Calculated properties

Compound, Case, Functional, Remark, Segregation energy from its most stable site in bulk Cu (negative if bound) (most stable site) [eV]
"grain-boundary Ta in fcc Cu (Σ13 symmetric tilt, plane (431), axis [-111])", 1.02 solute atoms per nm², GGA-PBEsol, the same calculation in r2SCAN missed its lab check, -0.82